DFT results

crystal; system; functional; remark; thermochemical onset at 0 K [eV]
gas-phase DEA channel GeF2(NH2)2 + e⁻ → GeF2(NH2) + NH2⁻; -; CCSD(T)//ωB97X-D3(BJ); not checked against measurements; 3.21
electron-attachment-induced cleavage of vapor-phase ReF2 into neutral ReF and the atomic fluorine anion; -; B2GP-PLYP-D3(BJ)//ωB97X-D3(BJ); "not checked against measurements; a ground state's spin is unsure"; 1.94
electron-attachment-induced fragmentation of vapor-phase OsF2 into OsF⁻ and neutral F; -; PBE0-D3(BJ)//ωB97X-D3(BJ); not checked against measurements; 3.60
N2⁺ formation from gas-phase N2H (e⁻ + N2H → N2⁺ + H + 2e⁻); parent molecule: diazenyl radical; r²SCAN-D4//ωB97X-D3(BJ); "not checked against measurements; the neutral has a lower form"; 15.52
appearance of Cl⁺ from gaseous SnHCl2 under electron impact (co-products: SnHCl + 2 e⁻); -; B2GP-PLYP-D3(BJ)//ωB97X-D3(BJ); not checked against measurements; 15.26
gas-phase dissociative electron attachment e⁻ + CF3CF=CHF → CHF=CF + CF3⁻; parent molecule: (Z)-1,2,3,3,3-pentafluoropropene; r²SCAN-D4//ωB97X-D3(BJ); not checked against measurements; 2.84
gas-phase DEA channel Pt(CO)2(NH3) + e⁻ → Pt(CO)2⁻ + NH3; -; PBE0-D3(BJ)//ωB97X-D3(BJ); not checked against measurements; -0.55
the gas-phase dissociative ionization e⁻ + Zn(NCO)2 → Zn(NCO)⁺ + NCO + 2 e⁻; -; ωB97M-V//ωB97X-D3(BJ); not checked against measurements; 13.26
gas-phase dissociative ionization e⁻ + GeMe(OMe)2 → Ge(OMe)2 + CH3⁺ + 2 e⁻; -; r²SCAN-D4//ωB97X-D3(BJ); not checked against measurements; 11.11
gas-phase dissociative ionization e⁻ + MoMe2 → MoMe + CH3⁺ + 2 e⁻; -; r²SCAN-D4//ωB97X-D3(BJ); not checked against measurements; 12.35
gas-phase dissociative ionization e⁻ + ZrCpCl → ZrCl + Cp⁺ + 2 e⁻; -; PBE0-D3(BJ)//ωB97X-D3(BJ); "not checked against measurements; a ground state's spin is unsure"; 13.15
dissociative electron ionisation of an isolated NbCl molecule into Nb⁺, neutral Cl and 2 outgoing electrons; -; PBE0-D3(BJ)//ωB97X-D3(BJ); "not checked against measurements; an atom's spin-orbit lowering may be too small"; 11.33